DFT results

an interstitial oxygen impurity just beneath the (111) face of rhodium (8 O adatoms per cell (14.2 nm⁻²), the most weakly bound one moved to its preferred site between 2.15 and 4.3 Å deep while the rest remain adsorbed) was studied in rev-vdW-DF2, where its ν$_{min}$(O) (lowest of 3 modes, fixed host) equals 578 cm-1, its second lowest of the three O normal-mode frequencies in a rigid host equals 579 cm-1 and its frozen-host frequency of the hardest of the three vibrational modes of the oxygen atom equals 667 cm-1. subsurface interstitial O under the Si-terminated C49-TiSi2(021) surface (axes a < c < b, the most weakly bound atom of an adsorbed layer of 9.8 O atoms/nm² (8 per cell), with the others left on the surface, most stable site 2.37 to 4.73 Å deep) was studied in rev-vdW-DF2 (remark: the real surface would probably be partly covered by its own adatoms; the layer reconstructs the surface, and other reconstructions may be lower; a whole plane shifted sideways, so it may depend on the slab's size), where its ν$_{min}$(O) (lowest of 3 modes, fixed host) equals 241 cm-1, its second lowest of the three O normal-mode frequencies in a rigid host equals 426 cm-1 and its frozen-host frequency of the hardest of the three vibrational modes of the oxygen atom equals 679 cm-1.